According to r²SCAN+D3(BJ)-ATM, Au substituting for Al in B2 IrAl (Pm-3m) (1 in 16) has a substitution energy E_sub of 3.31 eV.
At the PBEsol level, Ti at the Co position in Sn₂Co (I4/mcm) (1/8 substitution) shows a substitution energy E_sub of -0.25 eV.
According to r²SCAN+SOC, Ge at the C position in Rh₆Mg₂C (Fm3̄m) (1/4 substitution) has a substitution energy E_sub of 1.60 eV.
According to r2SCAN, Sn at the Mg position in spinel Mg₂SiO₄ (1/16 substitution) has a substitution energy E_sub of 6.98 eV.
According to PET-OMAD-S (machine-learned potential), Bi at the Ge position (4-fold site) in In₄AuBa₂Ge₃ (C222) (1/9 substitution) has a substitution energy E_sub of 0.11 eV.
According to PBEsol, Cd at the In position in BiInMg₂ (Pmmn) (1/8 substitution) (remark: doubtful) has a substitution energy E_sub of 0.09 eV.
According to PET-OMat-S (machine-learned potential), Zr at the Y position in B1 YN (1/27 substitution) has a substitution energy E_sub of -0.53 eV.
According to r2SCAN, Si at the Ge position (10-fold site) in Fe₆ScGe₄ (R3̄m) (1/16 substitution) (remark: not the ground state) has a substitution energy E_sub of -0.38 eV.